Computed values

triclinic BiMnF6 [P-1] | r²SCAN+U+rVV10 | atomic volume: 13.0 Å³/atom
orthorhombic CaYMnC2 [Pnma] | DFT (r2SCAN) | bulk elastic modulus: 89 GPa